[Pt(C2H3N3)2(H2O)2]²⁺ complex in water, square planar, singlet, ligand bound by 2 ring N, protonated at ring N ×2; ligand, in any protonation state: 1,2,4-triazole | ωB97M-V/SMD//B3LYP-D4 with 12 explicit outer waters (remark: a structure keeps a stray imaginary mode) | total IAO charge on the outer water molecules: 0.47 e
wurtzite ZnO with Cd on 8.33% of the cation sites, (0001) film at +1% biaxial strain, one quasi-random Zn44Cd4O48 cell, single domain | r²SCAN (remark: the same calculation in r2SCAN+rVV10 missed its lab check) | d33,eff of a clamped film along the film normal: 7.71 pm/V
Br-exchanged hydroxylated monoclinic HfO2(-111) slab with 2.3 terminal and 2.3 bridging OH nm⁻² and 3.1 Br nm⁻² in place of OH, recoil ejection of Br from the surface, single trajectory, Br bonded to 2 Hf atoms of the slab and 0.29 Å lower than the highest atom, given 6.028 eV of kinetic energy along the outward normal, 1.31 nm² supercell, T = 0 K | r2SCAN molecular dynamics | increase in potential energy at t = 14.8 fs: 0.70 eV | increase in potential energy at t = 28.3 fs: 1.61 eV | increase in potential energy at t = 44.8 fs: 2.48 eV | increase in potential energy at t = 62.8 fs: 3.12 eV | increase in potential energy at t = 83.8 fs: 3.66 eV | increase in potential energy at t = 106.3 fs: 4.06 eV
homogeneous gas reaction of CuI with N2O yielding CuOI and N2 by transfer of an oxygen atom | ωB97X-D3(BJ) | Hirshfeld charge of Cu in the first reactant: 0.36 e | R_N–O (reacting bond in reactant 2): 1.18 Å | MBO(N–O) for the reacting bond in the second reactant: 1.74 | Hirshfeld stockholder charge on the N atom where the second reactant reacts: 0.22 e